We ran r²SCAN on r²SCAN+rVV10 geometries on a Cl atom (bonded to Al of the surface) of reacted BCl3 (split into BCl2 (on Al and N) and Cl (on Al)) on pristine AlN(101̄0) (coverage 1.08 per nm²) (remark: other products may be lower) and found that its Bader charge of Cl (ground state) is -0.84 e, its Bader charge of Cl (with the core hole, counting its charge) is -0.01 e and its adsorbate's gain of Bader electrons with the core hole (which overstates the charge transfer) is 0.15.